First-principles data

| Crystal | Symmetry | Theory | Remark | Energy of mixing from Ag2B2S3Se and Ag2B2Te3Se in the C2 structure [meV/atom] |
|---|---|---|---|---|
| Ag₂B₂TeS₂Se | C2 | LDA+SOC | doubtful: it includes the strain energy of another functional's geometry | 0.393 |
| Ag2B2Te2SSe | C2 | PET-OMat-S (machine-learned potential) | doubtful: the cell and its end members may not have kept one structure | 3.407 |